Computed values

Compound, Space group, Functional, Volume [Å³/atom]
As2BaIrRu, "I-4m2, #119", r2SCAN meta-GGA, 22
Li8Ti12B32Br, R-3m, r2SCAN meta-GGA, 10
F8TaTl, "P-1, #2", r²SCAN+rVV10, 14
ClF2Gd2O3Y, "P4/nmm, #129", r²SCAN+rVV10, 15
BaMgTe2, "R-3m, #166", r²SCAN+rVV10, 34
CuGa3P2Se2, "P-4m2, #115", HSE06 hybrid DFT, 21
InS6Zr3, "P-31m, #162", r2SCAN meta-GGA, 27
Cu3Ni2Y, "P6/mmm, #191", r2SCAN meta-GGA, 14
Au2BeHfTe4, "P-42m, #111", HSE06 hybrid DFT, 29
NaTi9Ta4NS25, P1, r2SCAN meta-GGA, 22
CuLaNi2SeSi5Y2, "Pmmn, #59", r2SCAN meta-GGA, 18
As3Ge2LiO12, "R-3c, #167", r²SCAN+rVV10, 12